When interstitial Ti in beta-Si3N4 [P63/m] (net spin 1 μB at charge -1 and 0 μB at charge -2) is calculated with HSE (remark: one charge is never the lowest (negative U); a lower electronic state was found; such energies were too low in their lab check), the vertical emission energy for radiative capture of an electron by the defect in charge state -1 is 0.05 eV, the vertical optical ionization energy, electron to the conduction band, initial charge state -2 is 2.28 eV, the vertical emission energy for radiative hole capture at charge state -2 is 3.49 eV and the vertical valence-band-to-defect transition energy, initial charge -1 is 5.71 eV.

When the Sn$_{Si}$-S$_{Si}$ associate in Si (N↑ − N↓ equivalent to 0 μB at q = +2 and 1 μB at q = +1) is calculated with HSE (remark: such energies were too low in their lab check), the vertical emission energy for radiative capture of an electron by the defect in charge state +2 is 0.50 eV, the vertical optical ionization energy, electron to the conduction band, initial charge state +1 is 0.56 eV, the vertical emission energy for radiative hole capture at charge state +1 is 0.57 eV and the vertical valence-band-to-defect transition energy, initial charge +2 is 0.64 eV.

We ran HISS on Sr on Hf's site next to interstitial H in monoclinic HfO2 [P21/c] (net spin 0 μB at charge +1 and 1 μB at charge 0) (remark: one charge is never the lowest (negative U); such values missed their lab check) and found that its vertical emission energy for radiative capture of an electron by the defect in charge state +1 is 0.30 eV.

We ran DD-r2SCAN on Nb$_{Ga}$ in GaN (N↑ − N↓ equivalent to 0 μB at q = +2 and 1 μB at q = +1) (remark: such values missed their lab check) and found that its vertical emission energy for radiative capture of an electron by the defect in charge state +2 is 0.48 eV, its vertical optical ionization energy, electron to the conduction band, initial charge state +1 is 1.84 eV, its vertical emission energy for radiative hole capture at charge state +1 is 1.85 eV and its vertical valence-band-to-defect transition energy, initial charge +2 is 3.21 eV.

We ran HSE on Co on Si's site in 4H-SiC [P63mc] (on the hexagonal site of Si, net spin 4 μB at charge -1 and 3 μB at charge -2) (remark: the spin is unsure; such energies were too low in their lab check) and found that its vertical emission energy for radiative capture of an electron by the defect in charge state -1 is 1.02 eV, its vertical optical ionization energy, electron to the conduction band, initial charge state -2 is 1.55 eV, its vertical emission energy for radiative hole capture at charge state -2 is 1.59 eV and its vertical valence-band-to-defect transition energy, initial charge -1 is 2.12 eV.